Ti2I3Cl (Pmn21) by DFT-HSE06 → largest magnitude of the magnetisation integrated over one Ti-centred atomic sphere 1.58 μ_B
TlSrCeCl6 (P-31c) by DFT-HSE06 → largest magnitude of the magnetisation integrated over one Ce-centred atomic sphere 0.98 μ_B